Simulation summary

[PET-OMAD-S (machine-learned potential)] RbTlPb2Cl6 (space group R3): lowest optical phonon frequency at Γ (imaginary shown as negative) = 39.45 1/cm
[LDA] FePdAl2 (space group P4/mmm, #123): lowest optical phonon frequency at Γ (imaginary shown as negative) = 149.9 1/cm